Computed values

Compound; System; Theory; Remark; Lower limit of the transition-state imaginary vibrational frequency [cm⁻¹]
α-cristobalite SiO2(101) surface with 4.9 single silanol groups/nm²; "reaction O-AlCl2* + OH → O-AlCl(OH)* + Cl (ligand's substitution by a radical; following O-H* + AlCl3 → O-AlCl2* + HCl; the grafted Al is bonded to one O and one OH of the surface), cell area 1.63 nm²"; r2SCAN+rVV10; so low a frequency is only rough; 89
H/Si(111) at a coverage of one H on every top-layer Si atom; etch step (*Si)GeH2(OH) + H2O(g) → *SiH + GeH2(OH)2(g) (H2O breaking the last Ge-Si back bond), cell area 1.15 nm²; r2SCAN+rVV10; "the reference surface relaxed to a lower form; so low a frequency is only rough"; 135